A substitutional Sn impurity at the Ga site (Sn_Ga) (site 5 of 6) in InGa6As6Sb (#8) (substitution level 1/18) was studied in HSE06 (remark: doubtful: it includes the strain energy of another functional's geometry), where its substitution energy E_sub equals 1.49 eV.

Within PET-OMat-S (machine-learned potential), a substitutional Ti impurity at the Hf site (Ti_Hf) in HfZrZn4 (#216) (substitution level 1/4) is found to have a substitution energy E_sub of 0.04 eV.

Within optB88-vdW, neutral H in an interstitial position (H_i) in Ca2MgCu2 (#164) (30-atom supercell) is found to have an average DOS within approximately ±0.4 eV of the Fermi level of 0.630 states/eV per atom.

Within r²SCAN+SOC, Sn6CuAg5 (#148) is found to have an average DOS within approximately ±0.4 eV of the Fermi level of 0.363 states/eV per atom.

Within HSE06, the (110) surface of Cs2SrSn2S4 (C2/m) (7.9 Å film) is found to have a calculated energy band gap of 2.14 eV.

Within PBEsol, Cd2HfTiO6 (#146) is found to have a V/N of 12.4 A^3/atom.

Within r2SCAN, a substitutional Cd impurity at the In site (Cd_In) in ZrPdIn2 (#123) (substitution level 1/16) is found to have an average DOS within approximately ±0.4 eV of the Fermi level of 0.439 states/eV per atom.

Si8C2Sn3Ge3 (#5) was studied in r2SCAN, where its calculated energy band gap equals 0.00 eV.

Within PBEsol+DMFT, a RhCoPt2(11-20) slab (#166) (4.0 Å slab) is found to have a largest lasting magnetic moment of any d shell in the paramagnetic regime of 1.652 μB, a maximum equal-time d-shell moment of 1.943 μB and a mass enhancement factor of 2.272.

Within PBEsol+DMFT, CuMnZrS4 (#74) is found to have a largest lasting magnetic moment of any d shell in the paramagnetic regime of 3.935 μB and a maximum equal-time d-shell moment of 4.059 μB.

Within r²SCAN+D3(BJ), neutral H in an interstitial position (H_i) in BaAu2O2 (#141) (30-atom supercell, referenced to the pure elements) is found to have a formation energy of 0.75 eV.

Mg3Gd (#225) was studied in PBEsol (remark: not the ground state), where its average DOS within approximately ±0.4 eV of the Fermi level equals 1.390 states/eV per atom, its spin polarization near EF equals -64.45 % and its maximum spin magnetic moment on a single atom equals 7.073 μB.

Within PET-MAD-S 1.6+D3(BJ) (machine-learned potential), HfZrSSe3 (Cm) is found to have an incompressibility of 35 GPa.

an Y3Ni2Zn(101) slab (#123) (12.9 Å slab) was studied in r2SCAN, where its specific surface energy equals 1.51 J/m².

Within GAM, CuCrSnSe4 (#74) is found to have a V/N of 24.3 A^3/atom.

a Ca3RhCu(001) slab (#59) (12.9 Å slab) was studied in PET-OMAD-S (machine-learned potential), where its specific surface energy equals 0.62 J/m².